Computed values

The (110) surface of Sc3AgIn2 [P4/mmm] (9.5 Å film) was studied in PBEsol (remark: doubtful), where its D(E) averaged from about 0.2 eV below to about 0.2 eV above EF equals 1.016 states/eV per atom.